HSE06 on r2SCAN geometries gives an In atom (bonded to 5 O; to 6 O without the defect; 2.53 Å from the defect) at an O vacancy holding one H (charge -1; as H on metal; the missing O was bonded to 3 In and 1 Zn; nearest metals In at 2.0 Å, Zn at 2.4 Å, In at 2.4 Å, In at 2.5 Å and Zn at 2.9 Å) in amorphous indium gallium zinc oxide with an atomic ratio of In:Ga:Zn = 2:1:3 (remark: such values missed their lab check, which had only other elements; a learned potential made the glass; metals trap two of the electrons, and in HSE06 such forms are almost never as stable as charge +1; includes a lasting rearrangement of the glass) an indium-115 quadrupolar coupling C_Q of 180 MHz. LAK on r2SCAN geometries predicts that an In atom (with a share of the trapped electrons; neighbours O at 2.11, 2.16, 2.31 and 2.48 Å; nearest metal Ga at 2.65 Å; 1.61 Å from the defect) at an O vacancy holding one H (charge -1; as H on metal; the missing O was bonded to 2 In and 1 Ga; nearest metals In at 1.6 Å, Ga at 1.8 Å, In at 2.2 Å, In at 3.5 Å and In at 3.5 Å) in amorphous In-Ga oxide (In:Ga = 2:1) (remark: such values missed their lab check, which had only other elements; a learned potential made the glass; it may ionize in a larger cell; metals trap two of the electrons, and in HSE06 such forms are almost never as stable as charge +1) has an indium-115 quadrupolar coupling C_Q of 414 MHz and a quadrupole asymmetry parameter η of 0.68. r2SCAN gives an In atom (bonded to 6 O; 3.86 Å from the defect) at an O vacancy holding one H (charge -1; as H on metal; the missing O was bonded to 3 In; nearest metals In at 1.8 Å, In at 2.1 Å, In at 2.4 Å, In at 3.4 Å and In at 3.6 Å) in a-In-Zn-O (cation ratio In:Zn = 5:1) (remark: such values missed their lab check, which had only other elements; a learned potential made the glass; it may ionize in a larger cell; metals trap two of the electrons, and in HSE06 such forms are almost never as stable as charge +1) an indium-115 quadrupolar coupling C_Q of 237 MHz and a quadrupole asymmetry parameter η of 0.80. HSE06 on r2SCAN geometries gives an In atom (bonded to 6 O at 2.03 to 2.33 Å) in amorphous In-Ga-Zn oxide (In:Ga:Zn = 3:1:1) (defect-free, quenched sample 8) (remark: such values missed their lab check, which had only other elements; a learned potential made the glass) an indium-115 quadrupolar coupling C_Q of 165 MHz. HSE06 on r2SCAN geometries predicts that an In atom (bonded to 4 O at 2.03 to 2.09 Å) in amorphous In-Zn oxide (In:Zn = 2:1) (defect-free, quenched sample 8) (remark: such values missed their lab check, which had only other elements; a learned potential made the glass) has an indium-115 quadrupolar coupling C_Q of 254 MHz. HSE06 on r2SCAN geometries predicts that an In atom (bonded to 6 O; 2.89 Å from the defect) at interstitial H (charge -1; as a hydroxyl; nearest metals In at 2.6 Å, In at 2.6 Å, In at 2.8 Å, In at 2.9 Å and Zn at 2.9 Å) in amorphous In-Ga-Zn oxide (In:Ga:Zn = 10:1:1) (remark: such values missed their lab check, which had only other elements; a learned potential made the glass; metals trap two of the electrons, and in HSE06 such forms are almost never as stable as charge +1; includes a lasting rearrangement of the glass) has an indium-115 quadrupolar coupling C_Q of 323 MHz. HSE06 on r2SCAN geometries gives an In atom (with a share of the trapped electrons; neighbours O at 2.09, 2.27, 2.30 and 2.61 Å; nearest metal In at 2.80 Å; 1.85 Å from the defect) at an O vacancy (charge 0; the missing O was bonded to 3 In; nearest metals In at 1.9 Å, In at 2.0 Å, In at 2.3 Å, In at 2.5 Å and In at 3.4 Å) in amorphous-phase In2O3 (remark: such values missed their lab check, which had only other elements; a learned potential made the glass; it may ionize in a larger cell; includes a lasting rearrangement of the glass) an indium-115 quadrupolar coupling C_Q of -476 MHz and a quadrupole asymmetry parameter η of 0.27. r2SCAN predicts that an In atom (bonded to 5 O at 2.07 to 2.32 Å) in amorphous In-Zn oxide (In:Zn = 1:5) (defect-free, quenched sample 4) (remark: such values missed their lab check, which had only other elements; a learned potential made the glass) has an indium-115 quadrupolar coupling C_Q of -276 MHz and a quadrupole asymmetry parameter η of 0.34. r2SCAN gives an In atom (bonded to 5 O; 3.58 Å from the defect) at interstitial H (charge -1; as H on metal; nearest metals Ga at 1.7 Å, Ga at 1.8 Å, Ga at 2.7 Å, Ga at 2.9 Å and Zn at 3.2 Å) in amorphous In-Ga-Zn oxide (In:Ga:Zn = 1:4:1) (remark: such values missed their lab check, which had only other elements; a learned potential made the glass; usually not the lowest form at this charge) an indium-115 quadrupolar coupling C_Q of 273 MHz and a quadrupole asymmetry parameter η of 0.48. HSE06 on r2SCAN geometries gives an In atom (bonded to 6 O at 2.12 to 2.31 Å) in amorphous In-Ga-Zn oxide (In:Ga:Zn = 2:1:2) (defect-free, quenched sample 6) (remark: such values missed their lab check, which had only other elements; a learned potential made the glass) an indium-115 quadrupolar coupling C_Q of -103 MHz. r2SCAN predicts that an In atom (bonded to 5 O; 3.99 Å from the defect) at an O vacancy (charge 0; the missing O was bonded to 2 Ga and 1 Zn; nearest metals Ga at 1.5 Å, Zn at 1.8 Å, In at 2.5 Å, Ga at 3.0 Å and Zn at 3.2 Å) in amorphous indium gallium zinc oxide with an atomic ratio of In:Ga:Zn = 2:3:1 (remark: such values missed their lab check, which had only other elements; a learned potential made the glass) has an indium-115 quadrupolar coupling C_Q of -355 MHz and a quadrupole asymmetry parameter η of 0.89. LAK on r2SCAN geometries predicts that an In atom (bonded to 6 O; 3.83 Å from the defect) at an O vacancy with one H 2.3 Å away (charge +1; as H on metal; the missing O was bonded to 1 In, 1 Ga and 2 Zn; the metals nearest to the vacant site are Ga at 2.0 Å, Zn at 2.2 Å, Zn at 2.4 Å, In at 3.0 Å and Ga at 3.1 Å) in amorphous InGaZnO4 (remark: such values missed their lab check, which had only other elements; a learned potential made the glass) has an indium-115 quadrupolar coupling C_Q of 160 MHz. r2SCAN predicts that an In atom (bonded to 5 O at 2.06 to 2.28 Å) in amorphous In-Ga-Zn oxide (In:Ga:Zn = 4:1:1) (defect-free, quenched sample 7) (remark: such values missed their lab check, which had only other elements; a learned potential made the glass) has an indium-115 quadrupolar coupling C_Q of -80 MHz and a quadrupole asymmetry parameter η of 0.52. HSE06 on r2SCAN geometries gives an In atom (bonded to 6 O; 3.53 Å from the defect) at an O vacancy (charge 0; the missing O was bonded to 1 In, 1 Ga and 1 Zn; nearest metals In at 1.3 Å, Ga at 1.7 Å, Zn at 3.2 Å, In at 3.4 Å and Zn at 3.5 Å) in amorphous indium gallium zinc oxide with an atomic ratio of In:Ga:Zn = 1:2:1 (remark: such values missed their lab check, which had only other elements; a learned potential made the glass; includes a lasting rearrangement of the glass) an indium-115 quadrupolar coupling C_Q of 235 MHz. r2SCAN gives an In atom (bonded to 6 O at 2.12 to 2.26 Å) in a-In-Ga-O (cation ratio In:Ga = 1:5) (pristine structure from quench run 7) (remark: such values missed their lab check, which had only other elements; a learned potential made the glass) an indium-115 quadrupolar coupling C_Q of -132 MHz and a quadrupole asymmetry parameter η of 0.39. r2SCAN predicts that an In atom (bonded to 6 O; 4.00 Å from the defect) at an O vacancy with one H 3.7 Å away (charge -1; as H on metal; the missing O was bonded to 2 In and 1 Ga; the metals nearest to the vacant site are In at 2.0 Å, In at 2.0 Å, In at 3.4 Å, In at 3.4 Å and In at 3.5 Å) in amorphous In-Ga oxide (In:Ga = 3:1) (remark: such values missed their lab check, which had only other elements; a learned potential made the glass; metals trap two of the electrons, and in HSE06 such forms are almost never as stable as charge +1) has an indium-115 quadrupolar coupling C_Q of 200 MHz and a quadrupole asymmetry parameter η of 0.57.